Calculated properties

r2SCAN gives Zr₃Pt₂AuZn₃ in P6̄2m, #189 an unscreened intraband plasma energy of 3.49 eV, a minimum unscreened ħω_p over polarizations of 2.21 eV, a first (lowest) plasmon energy of 13.51 eV, an α_s (opaque sample) of 42 %, a fraction of daylight transmitted by a 10-nm-thick film of 18 % and a width of the hyperbolic region of 0.00 eV.